1. Hf4Mg3Zr2 [P-1, #2], under 4 GPa pressure: PET-MAD-S 1.6 (machine-learned potential) (remark: without LO-TO splitting) highest phonon wavenumber at q = 0 (without LO–TO splitting) 253 1/cm